{"compound": "amorphous InGaZnO4 of low density (5.24 g/cm³)", "system": "In atom (neighbours O at 2.02, 2.05, 2.06 and 2.14 Å; nearest metal Zn at 3.15 Å; 2.72 Å from the defect) at interstitial H (charge 0; as H on metal; nearest metals Zn at 1.8 Å, In at 2.4 Å, Zn at 2.6 Å, In at 2.7 Å and Zn at 2.8 Å)", "method": "HSE06 on r2SCAN geometries", "remark": "a learned potential made the glass; the structure isn't a minimum in HSE06; this form is never the stable one in HSE06", "s contribution to the local spin moment in the PAW sphere [electrons]": -0.004, "p component of the local spin magnetization in the PAW sphere [electrons]": -0.005, "d-orbital spin population in the atom's PAW sphere [electrons]": -0.001}
{"compound": "amorphous multicomponent oxide with In, Ga and Zn cations in a mole ratio of 1:3:6", "system": "O atom (neighbours Ga at 1.90 Å (which has 3 O), Zn at 1.96 Å (3 O), Zn at 2.02 Å (4 O), In at 2.31 Å (6 O); 2.3 Å from the defect) at an O vacancy holding one H (charge 0; as H on metal; the missing O was bonded to 2 In, 1 Ga and 1 Zn; nearest metals In at 1.9 Å, Zn at 2.0 Å, Ga at 2.6 Å, In at 2.6 Å and Zn at 3.0 Å)", "method": "LAK on r2SCAN geometries", "remark": "a learned potential made the glass; this form is never the stable one in HSE06", "s contribution to the local spin moment in the PAW sphere [electrons]": 0.006, "p component of the local spin magnetization in the PAW sphere [electrons]": 0.059}
{"compound": "amorphous indium gallium oxide with an atomic In:Ga ratio of 1:2", "system": "O atom (neighbours Ga at 1.87 Å (which has 5 O), Ga at 1.95 Å (5 O), In at 2.11 Å (3 O); 3.83 Å from the defect) at an O vacancy holding one H (charge 0; as H on metal; the missing O was bonded to 1 In and 3 Ga; nearest metals Ga at 2.1 Å, In at 2.1 Å, Ga at 2.3 Å, Ga at 2.4 Å and Ga at 3.3 Å)", "method": "DFT (r2SCAN)", "remark": "a learned potential made the glass; this form is never the stable one in HSE06", "s contribution to the local spin moment in the PAW sphere [electrons]": 0.005, "p component of the local spin magnetization in the PAW sphere [electrons]": 0.050}
{"compound": "amorphous gallium zinc oxide with an atomic Ga:Zn ratio of 1:5", "system": "Zn atom (neighbours O at 1.88, 1.91 and 1.96 Å; nearest metal Zn at 2.99 Å; 2.03 Å from the defect) at an O vacancy (charge +1; the missing O was bonded to 1 Ga and 2 Zn; nearest metals Ga at 1.7 Å, Zn at 1.9 Å, Zn at 2.0 Å, Ga at 3.1 Å and Zn at 3.2 Å)", "method": "DFT (r2SCAN)", "remark": "a learned potential made the glass; this form is never the stable one in HSE06", "s contribution to the local spin moment in the PAW sphere [electrons]": 0.002, "p component of the local spin magnetization in the PAW sphere [electrons]": 0.014, "d-orbital spin population in the atom's PAW sphere [electrons]": 0.015}
{"compound": "amorphous multicomponent oxide with In, Ga and Zn cations in a mole ratio of 2:1:2", "system": "In atom (neighbours O at 2.05, 2.07, 2.11 and 2.12 Å; nearest metal Zn at 2.95 Å; 2.16 Å from the defect) at an O vacancy (charge +1; the missing O was bonded to 3 In; nearest metals In at 2.1 Å, In at 2.2 Å, In at 2.6 Å, In at 3.3 Å and Zn at 3.5 Å)", "method": "LAK on r2SCAN geometries", "remark": "a learned potential made the glass; this form is never the stable one in HSE06", "s contribution to the local spin moment in the PAW sphere [electrons]": 0.012, "p component of the local spin magnetization in the PAW sphere [electrons]": 0.007, "d-orbital spin population in the atom's PAW sphere [electrons]": 0.005}
{"compound": "amorphous multicomponent oxide with In, Ga and Zn cations in a mole ratio of 4:1:1", "system": "O atom (neighbours Zn at 1.95 Å (which has 4 O), Zn at 1.99 Å (5 O), Zn at 2.13 Å (4 O), In at 2.14 Å (3 O); 3.32 Å from the defect) at an O vacancy holding one H (charge 0; as H on metal; the missing O was bonded to 1 In and 2 Ga; nearest metals In at 1.9 Å, Zn at 2.0 Å, In at 2.4 Å, In at 2.5 Å and Ga at 3.4 Å)", "method": "HSE06 on r2SCAN geometries", "remark": "a learned potential made the glass; the structure isn't a minimum in HSE06; this form is never the stable one in HSE06", "s contribution to the local spin moment in the PAW sphere [electrons]": 0.004, "p component of the local spin magnetization in the PAW sphere [electrons]": 0.056}
{"compound": "amorphous gallium zinc oxide with an atomic Ga:Zn ratio of 1:1", "system": "Zn atom (neighbours O at 1.92, 1.96 and 1.97 Å; H at 1.68 and 1.78 Å; nearest metal Ga at 3.10 Å; 1.68 Å from the defect) at an O vacancy holding two H (charge +1; as two H on metals; the missing O was bonded to 2 Ga and 1 Zn; nearest metals Ga at 2.0 Å, Zn at 2.0 Å, Ga at 2.4 Å, Zn at 3.1 Å and Ga at 3.2 Å)", "method": "LAK on r2SCAN geometries", "remark": "a learned potential made the glass; the structure isn't a minimum in HSE06; this form is never the stable one in HSE06", "s contribution to the local spin moment in the PAW sphere [electrons]": -0.010, "p component of the local spin magnetization in the PAW sphere [electrons]": -0.002, "d-orbital spin population in the atom's PAW sphere [electrons]": 0.056}
{"compound": "amorphous Ga-Zn oxide (Ga:Zn = 5:1)", "system": "O atom (neighbours Ga at 1.96 Å (which has 4 O), Ga at 1.96 Å (5 O), Ga at 2.01 Å (5 O), Ga at 2.12 Å (4 O); 2.38 Å from the defect) at an O vacancy (charge +1; the missing O was bonded to 2 Ga and 1 Zn; nearest metals Ga at 1.6 Å, Ga at 1.7 Å, Zn at 2.2 Å, Ga at 2.9 Å and Ga at 3.2 Å)", "method": "DFT (r2SCAN)", "remark": "a learned potential made the glass; this form is never the stable one in HSE06", "s contribution to the local spin moment in the PAW sphere [electrons]": 0.017, "p component of the local spin magnetization in the PAW sphere [electrons]": 0.105}
{"compound": "amorphous In-Ga-Zn oxide (In:Ga:Zn = 1:1:2)", "system": "O atom (neighbours Zn at 2.06 Å (which has 5 O), In at 2.11 Å (4 O), In at 2.14 Å (5 O), Ga at 2.20 Å (5 O); 2.65 Å from the defect) at an O vacancy (charge +1; the missing O was bonded to 1 In, 1 Ga and 2 Zn; nearest metals Zn at 1.8 Å, In at 2.0 Å, Zn at 2.3 Å, Ga at 2.5 Å and Zn at 3.2 Å)", "method": "LAK on r2SCAN geometries", "remark": "a learned potential made the glass; it may ionize in a larger cell; this form is never the stable one in HSE06", "s contribution to the local spin moment in the PAW sphere [electrons]": 0.009, "p component of the local spin magnetization in the PAW sphere [electrons]": 0.074}
{"compound": "amorphous indium zinc oxide with an atomic In:Zn ratio of 1:1", "system": "In atom (neighbours O at 2.10, 2.12, 2.13 and 2.14 Å; nearest metal Zn at 3.22 Å; 2.0 Å from the defect) with the most spin in its sphere at an O vacancy (charge +1; the missing O was bonded to 2 In and 2 Zn; nearest metals Zn at 1.9 Å, In at 2.0 Å, In at 2.1 Å, Zn at 2.3 Å and Zn at 3.1 Å)", "method": "HSE06 on r2SCAN geometries", "remark": "a learned potential made the glass; it may ionize in a larger cell; this form is never the stable one in HSE06", "s contribution to the local spin moment in the PAW sphere [electrons]": 0.045, "p component of the local spin magnetization in the PAW sphere [electrons]": 0.034, "d-orbital spin population in the atom's PAW sphere [electrons]": 0.011}
{"compound": "amorphous multicomponent oxide with In, Ga and Zn cations in a mole ratio of 3:2:1", "system": "O atom (neighbours Ga at 2.04 Å (which has 5 O), In at 2.06 Å (6 O), In at 2.15 Å (6 O), In at 2.27 Å (5 O); 2.95 Å from the defect) at an O vacancy (charge +1; the missing O was bonded to 2 In and 2 Ga; nearest metals In at 2.1 Å, Ga at 2.3 Å, In at 2.3 Å, Ga at 2.4 Å and In at 3.0 Å)", "method": "LAK on r2SCAN geometries", "remark": "a learned potential made the glass; it may ionize in a larger cell; this form is never the stable one in HSE06", "s contribution to the local spin moment in the PAW sphere [electrons]": 0.006, "p component of the local spin magnetization in the PAW sphere [electrons]": 0.031}
{"compound": "amorphous indium gallium oxide with an atomic In:Ga ratio of 1:5", "system": "O atom (neighbours Ga at 1.86 Å (which has 4 O), In at 2.12 Å (5 O), In at 2.28 Å (6 O), In at 2.56 Å (6 O); 2.75 Å from the defect) at an O vacancy (charge +1; the missing O was bonded to 2 In and 2 Ga; nearest metals Ga at 2.1 Å, In at 2.2 Å, In at 2.2 Å, Ga at 2.6 Å and Ga at 3.1 Å)", "method": "DFT (r2SCAN)", "remark": "a learned potential made the glass; this form is never the stable one in HSE06", "s contribution to the local spin moment in the PAW sphere [electrons]": 0.009, "p component of the local spin magnetization in the PAW sphere [electrons]": 0.041}
{"compound": "amorphous In-Ga-Zn oxide (In:Ga:Zn = 1:3:2)", "system": "O atom (neighbours Ga at 1.83 Å (which has 4 O), Ga at 1.86 Å (3 O), Zn at 1.99 Å (4 O); 3.2 Å from the defect) at an O vacancy holding one H (charge 0; as H on metal; the missing O was bonded to 3 Ga; nearest metals Ga at 1.8 Å, Ga at 1.8 Å, Ga at 2.0 Å, Ga at 3.5 Å and Zn at 3.5 Å)", "method": "DFT (r2SCAN)", "remark": "a learned potential made the glass; it may ionize in a larger cell; this form is never the stable one in HSE06", "s contribution to the local spin moment in the PAW sphere [electrons]": 0.008, "p component of the local spin magnetization in the PAW sphere [electrons]": 0.038}
{"compound": "amorphous multicomponent oxide with In, Ga and Zn cations in a mole ratio of 2:1:1", "system": "Zn atom (neighbours O at 1.94, 2.02 and 2.02 Å; nearest metal Zn at 2.88 Å; 1.87 Å from the defect) with the most spin in its sphere at an O vacancy (charge +1; the missing O was bonded to 2 In and 2 Zn; nearest metals Zn at 1.9 Å, Zn at 2.0 Å, In at 2.4 Å, In at 2.5 Å and Ga at 3.3 Å)", "method": "HSE06 on r2SCAN geometries", "remark": "a learned potential made the glass; it may ionize in a larger cell; this form is never the stable one in HSE06", "s contribution to the local spin moment in the PAW sphere [electrons]": 0.082, "p component of the local spin magnetization in the PAW sphere [electrons]": 0.043, "d-orbital spin population in the atom's PAW sphere [electrons]": -0.001}
{"compound": "amorphous multicomponent oxide with In, Ga and Zn cations in a mole ratio of 1:1:4", "system": "O atom (neighbours Zn at 1.91 Å (which has 5 O), Zn at 1.96 Å (4 O), In at 2.06 Å (5 O); 2.45 Å from the defect) at interstitial H (charge 0; as H on metal; nearest metals Zn at 1.7 Å, Zn at 2.0 Å, Zn at 3.0 Å, Zn at 3.2 Å and In at 3.3 Å)", "method": "HSE06 on r2SCAN geometries", "remark": "a learned potential made the glass; the structure isn't a minimum in HSE06; this form is never the stable one in HSE06", "s contribution to the local spin moment in the PAW sphere [electrons]": 0.004, "p component of the local spin magnetization in the PAW sphere [electrons]": 0.065}
{"compound": "amorphous indium zinc oxide with an atomic In:Zn ratio of 1:5", "system": "Zn atom (neighbours O at 1.95, 1.98, 2.01 and 2.26 Å; nearest metal Zn at 2.83 Å; 2.08 Å from the defect) at an O vacancy (charge +1; the missing O was bonded to 2 In and 2 Zn; nearest metals In at 2.0 Å, Zn at 2.1 Å, In at 2.5 Å, Zn at 2.6 Å and Zn at 3.4 Å)", "method": "DFT (r2SCAN)", "remark": "a learned potential made the glass; it may ionize in a larger cell; this form is never the stable one in HSE06", "s contribution to the local spin moment in the PAW sphere [electrons]": 0.003, "p component of the local spin magnetization in the PAW sphere [electrons]": 0.003, "d-orbital spin population in the atom's PAW sphere [electrons]": 0.004}
{"compound": "amorphous multicomponent oxide with In, Ga and Zn cations in a mole ratio of 2:3:1", "system": "In atom (neighbours O at 2.11, 2.23, 2.23, 2.26, 2.29 and 2.33 Å; nearest metal Zn at 3.18 Å; 4.82 Å from the defect) at an O vacancy (charge +1; the missing O was bonded to 2 In and 2 Ga; nearest metals Ga at 1.9 Å, In at 2.0 Å, In at 2.6 Å, Ga at 2.7 Å and Zn at 3.0 Å)", "method": "DFT (r2SCAN)", "remark": "a learned potential made the glass; this form is never the stable one in HSE06", "s contribution to the local spin moment in the PAW sphere [electrons]": 0.001, "p component of the local spin magnetization in the PAW sphere [electrons]": 0.000, "d-orbital spin population in the atom's PAW sphere [electrons]": 0.000}
{"compound": "amorphous indium zinc oxide with an atomic In:Zn ratio of 1:2", "system": "O atom (neighbours Zn at 1.91 Å (which has 4 O), Zn at 1.93 Å (4 O), In at 2.03 Å (4 O); 2.35 Å from the defect) at interstitial H (charge 0; as H on metal; nearest metals Zn at 1.8 Å, Zn at 1.8 Å, In at 3.0 Å, In at 3.1 Å and Zn at 3.2 Å)", "method": "LAK on r2SCAN geometries", "remark": "a learned potential made the glass; the structure isn't a minimum in HSE06; this form is never the stable one in HSE06", "s contribution to the local spin moment in the PAW sphere [electrons]": 0.006, "p component of the local spin magnetization in the PAW sphere [electrons]": 0.103}
{"compound": "amorphous Ga2O3", "system": "O atom (neighbours Ga at 1.85 Å (which has 4 O), Ga at 1.88 Å (4 O), Ga at 1.92 Å (4 O); 3.63 Å from the defect) at an O vacancy holding one H (charge 0; as H on metal; the missing O was bonded to 3 Ga; nearest metals Ga at 1.7 Å, Ga at 1.9 Å, Ga at 2.1 Å, Ga at 2.8 Å and Ga at 3.1 Å)", "method": "HSE06 on r2SCAN geometries", "remark": "a learned potential made the glass; this form is never the stable one in HSE06", "s contribution to the local spin moment in the PAW sphere [electrons]": 0.013, "p component of the local spin magnetization in the PAW sphere [electrons]": 0.051}